| Crystal | Space group | Theory | Unscreened plasma frequency [eV] | √⟨v_F²⟩ [×10⁵ m/s] | Resistivity–mean free path product (ρλ) [×10⁻¹⁶ Ω m²] | Minimum plasma frequency [eV] | Largest principal plasma frequency [eV] | ρ_0λ along the best axis [×10⁻¹⁶ Ω m²] |
|---|---|---|---|---|---|---|---|---|
| La₅Ru₂Au₂ | Cmce, orthorhombic | r2SCAN meta-GGA | 2.35 | 3.33 | 32.6 | 1.70 | 2.99 | 22.3 |